Computed values

According to r²SCAN, Ba2CuZn3Sn4 (P-4m2) has a Fermi-level DOS including spin-orbit effects of 0.27 per eV per atom.
At the r²SCAN level, SrPd4Pt2 (I4/mmm) shows a Fermi-level DOS including spin-orbit effects of 0.91 per eV per atom.